zinc-blende MgSe
functional: r2SCAN+rVV10
volume: 26.0 Å³/atom